First-principles data

## Hf2MoSi6 in I4/mmm, no. 139
MACE-MPA-0 (machine-learned potential) results
Hill shear modulus: 89.32 GPa
aggregate Young's modulus Y (VRH): 224.3 GPa
C11: 249.8 GPa
C12: 120.4 GPa
C13: 95.51 GPa
C33: 255.6 GPa

## cubic tungsten trioxide
DFT-LDA results
Hill shear modulus: 136.1 GPa
aggregate Young's modulus Y (VRH): 347.8 GPa
C11: 678.4 GPa
C12: 52.08 GPa
C44: 71.84 GPa

## GaIn5P3As3 in P3m1, no. 156
DFT (PBEsol) results
Hill shear modulus: 29.96 GPa
aggregate Young's modulus Y (VRH): 77.34 GPa
C11: 104.2 GPa
C12: 45.63 GPa
C13: 32.72 GPa
C33: 123.7 GPa

## CoPt3Cu3 in Imm2, no. 44
EAM (force field) results
Hill shear modulus: 46.09 GPa
aggregate Young's modulus Y (VRH): 127.0 GPa
ν_VRH: 0.378
longitudinal acoustic velocity (polycrystalline average): 3.913 km s⁻¹
transverse wave speed cT in a polycrystalline solid: 1.735 km s⁻¹
Debye temperature ΘD from the average sound velocity: 248.4 K

## TiSiC2 in P63mc, no. 186
DFT (PBEsol) results
Hill shear modulus: 76.21 GPa
aggregate Young's modulus Y (VRH): 201.3 GPa
C11: 343.9 GPa
C12: 125.2 GPa
C13: 129.9 GPa

## Sb2SSeI2 in P21/m, no. 11
PET-MAD-S 1.6+D3(BJ) (machine-learned potential) results
Hill shear modulus: 10.62 GPa
aggregate Young's modulus Y (VRH): 27.12 GPa
ν_VRH: 0.276

## Sn3Si3N8 in R3, no. 146
PET-OMAD-S (machine-learned potential) results
Hill shear modulus: 70.15 GPa
aggregate Young's modulus Y (VRH): 185.4 GPa
C11: 256.5 GPa
C12: 101.7 GPa
C13: 124.2 GPa
C33: 381.8 GPa

## GeSi3C4 in P3m1, no. 156, cell parameters taken from SnSi3C4
PET-OMat-S+D3(BJ) (machine-learned potential) results
Hill shear modulus: 158.8 GPa
aggregate Young's modulus Y (VRH): 343.7 GPa
C11: 370.6 GPa
C12: 42.25 GPa
C13: 3.89 GPa
C33: 393.2 GPa

## CuBiTe2 in Pnma, no. 62
MACE-MPA-0 (machine-learned potential) results
Hill shear modulus: 12.93 GPa
aggregate Young's modulus Y (VRH): 34.81 GPa
ν_VRH: 0.346
longitudinal acoustic velocity (polycrystalline average): 2.767 km s⁻¹
transverse wave speed cT in a polycrystalline solid: 1.343 km s⁻¹
Debye temperature ΘD from the average sound velocity: 143.7 K

## Li6CdCl8 in Fm-3m, no. 225
PET-MAD-S 1.6 (machine-learned potential) results
Hill shear modulus: 19.06 GPa
aggregate Young's modulus Y (VRH): 47.52 GPa
C11: 51.78 GPa
C12: 21.00 GPa
C44: 21.99 GPa
ν_VRH: 0.247

## La2ScFeO6 in P-6m2, no. 187
SevenNet-0 (machine-learned potential) results
remark: not the ground state
Hill shear modulus: 44.31 GPa
aggregate Young's modulus Y (VRH): 120.1 GPa
C11: 177.8 GPa
C12: 121.5 GPa
C13: 110.8 GPa
C33: 198.5 GPa

## MoAs in I41md
PET-OMAD-S (machine-learned potential) results
Hill shear modulus: 68.76 GPa
aggregate Young's modulus Y (VRH): 184.0 GPa
C11: 272.7 GPa
C12: 177.5 GPa
C13: 145.4 GPa
C33: 236.1 GPa